DFT results

We ran r²SCAN+U on the (100) face of In2VO5 (space group Pna21) (O-terminated, with In, O, O and InV beneath, from the bulk band edges) and found that its ionization energy is 5.5 eV.
When the (0001) face of silicon phosphide (SiP) (space group R-3m) (P-terminated, with Si beneath, from the bulk band edges) is calculated with HSE06, the ionization energy is 5.3 eV.
We ran HSE06 on the (11-23) face of Ca2Zr7O16 (space group R-3) (terminated by 5 O, with 3 O beneath, from the bulk band edges) and found that its ionization energy is 7.6 eV.
We ran r2SCAN on the (100) face of KBiP2S6 (space group P21) (S-terminated, with S beneath, from the bulk band edges) and found that its ionization energy is 6.2 eV.
We ran r²SCAN+rVV10 on the (100) face of Sn5TeSe4 (space group I4) (terminated by half a plane of SnTe, with SnSe beneath, from the bulk band edges) and found that its ionization energy is 4.4 eV.
When the (110) face of Mg2HgZnSe4 (space group I-42m) (HgZnSe2-terminated, with Se beneath, from the bulk band edges) is calculated with r²SCAN+rVV10, the ionization energy is 6.4 eV.
We ran r2SCAN on the (100) face of Cs3U2O6(PO4) (space group C2/c) (O-terminated, with Cs beneath, from the bulk band edges) and found that its ionization energy is 5.3 eV.
When the (010) face of (NH4)2VOF4 (space group Pna21) (H-terminated, with H (out of NH2), NH (out of NH2) and F beneath, from the bulk band edges) is calculated with r²SCAN+U+rVV10, the ionization energy is 4.4 eV.
When the (001) face of Cu2HgO4 (space group I41/amd) (terminated by half a plane of Hg, with 2 O beneath, from the bulk band edges) is calculated with HSE06, the ionization energy is 6.7 eV.
When the (11-20) face of Cs3(B12H12)Cl (space group R-3m) (terminated by half a plane of Cs, with 2 H beneath, from the bulk band edges) is calculated with r2SCAN, the ionization energy is 5.6 eV.
We ran HSE06 on the (101) surface of ZrGeO4 (space group I41/a) (ending in O over Ge, O and O, from the bulk band edges) and found that its ionization energy is 9.0 eV.
When the (010) surface of BaVO2(PO4) (space group P21/c) (ending in O over Ba, from the bulk band edges) is calculated with HSE06, the ionization energy is 7.6 eV.
When the (001) face of Ca5Se4S (space group Immm) (terminated by half a plane of CaSe, with CaSe and CaS beneath, from the bulk band edges) is calculated with r²SCAN+rVV10, the ionization energy is 5.0 eV.
When the (01-15) face of BaNi4O8 (space group R-3m) (terminated by 2 O, with 2 Ni beneath, from the bulk band edges) is calculated with r2SCAN, the ionization energy is 5.9 eV.
We ran HSE06 on the (11-20) surface of NaBe4SbO7 (space group P63mc) (ending in half a plane of Be2O4 over NaBe2SbO3, from the bulk band edges) and found that its ionization energy is 8.6 eV.
We ran HSE06 on the (100) surface of La3Au3Bi4 (space group I-43d) (ending in LaAu over 2 Bi, from the bulk band edges) and found that its ionization energy is 4.2 eV.
We ran HSE06 on the (110) face of Gd3NbO7 (space group Cmcm) (terminated by half a plane of O, with 2 O and Gd beneath, from the bulk band edges) and found that its ionization energy is 6.8 eV.
We ran r²SCAN+rVV10 on the (110) face of Hg2BeTe3 (space group Cmc21) (Te-terminated, with Hg beneath, from the bulk band edges) and found that its ionization energy is 5.0 eV.
When the (100) surface of Nd2Ta2O7Cl2 (space group C2/m) (ending in Cl (out of OCl) over Nd, O (out of OCl) and O, from the bulk band edges) is calculated with HSE06 (remark: 4f levels left out), the ionization energy is 8.8 eV.
We ran HSE06 on the (013) face of NbIrS4 (space group Pmn21) (S-terminated, with S, NbS (out of Nb2S), half a plane of S, S, IrS (out of IrS2), Nb, S and Ir2S2 beneath, from the bulk band edges) and found that its ionization energy is 6.2 eV.
When the (100) face of CuInSiTe4 (space group I-4) (terminated by half a plane of Te, with half a plane of Te and CuInSi beneath, from the bulk band edges) is calculated with r²SCAN+rVV10, the ionization energy is 5.4 eV.
When the (001) surface of Zn2SnSiAs4 (space group I-4) (ending in half a plane of As over ZnSn, from the bulk band edges) is calculated with HSE06, the ionization energy is 5.3 eV.
We ran HSE06 on the (10-1) surface of AgP2 (space group P21/c) (ending in Ag over P, from the bulk band edges) and found that its ionization energy is 4.8 eV.
We ran HSE06 on the (100) face of BaCaVO(PO4)2 (space group P21/c) (terminated by half a plane of O, with half a plane of O and O beneath, from the bulk band edges) and found that its ionization energy is 8.2 eV.
We ran HSE06 on the (110) face of zinc titanium nitride (ZnTiN2) (space group I-42d) (ZnTiN2-terminated, with ZnTiN2 beneath, from the bulk band edges) and found that its ionization energy is 5.2 eV.
When the (010) face of K2CdSb(SH)S3 (space group P-1) (K-terminated, with K and S beneath, from the bulk band edges) is calculated with r²SCAN+rVV10, the ionization energy is 4.6 eV.
When the (110) face of Rb2PuO2Cl4 (space group C2/m) (Cl-terminated, with Rb beneath, from the bulk band edges) is calculated with r²SCAN+rVV10, the ionization energy is 6.4 eV.
When the (001) face of C10H8N6Se2Zn (space group Cmce) (Se-terminated, with 2 H, C2N2 (out of C2N3), C, C4H4, C2N3, 2 H and Zn beneath, from the bulk band edges) is calculated with HSE06, the ionization energy is 6.8 eV.
When the (100) face of MnOF2 (space group P21/c) (terminated by half a plane of O, with half a plane of O and F beneath, from the bulk band edges) is calculated with HSE06, the ionization energy is 6.7 eV.
When the (100) face of CaLaAl3O7 (space group Cmm2) (terminated by half a plane of O, with La2Al2O4 beneath, from the bulk band edges) is calculated with HSE06, the ionization energy is 7.2 eV.
We ran HSE06 on the (001) face of LiSiB6 (space group Cmce) (LiB2-terminated, with B beneath, from the bulk band edges) and found that its ionization energy is 5.7 eV.
When the (021) face of MnC6O6N2H6S2F6 (space group P-1) (ON-terminated, with F beneath, from the bulk band edges) is calculated with r²SCAN+U+rVV10, the ionization energy is 7.0 eV.